With LDA on r2SCAN+rVV10 geometries, we obtain for a free-standing (-111) film of 6 cation layers cut from monoclinic (P21/c) ZrO2 (with 2 H2O taken up on each face, doped with 2 Al for Zr and 1 O vacancy per 44 Å² cell, dopants in the outermost cation layer) (remark: not checked against measurements; includes a lasting rearrangement of the host; sensitive to the arrangement of H) a change in vacuum-level offset upon doping (face nearer the dopants minus far face) of -0.71 eV.
With r2SCAN on r2SCAN+rVV10 geometries, we obtain for a Pca2_1 Hf0.5Zr0.5O2 (001) slab in vacuum (6 cation layers) (c polar axis, Hf and Zr ordered in alternate planes, 1×2 lateral cell, 2 pairs of OH⁻ (positive face) and H⁺ (negative face), 2 Sm at Hf sites plus 1 O vacancy per 53 Å² cell, dopants in the surface cation layer of the positive face) (remark: not checked against measurements; includes a lasting rearrangement of the host; sensitive to the arrangement of H) a change in vacuum-level discontinuity on dopant incorporation (surface with positive polarization charge minus surface with negative polarization charge) of -0.27 eV.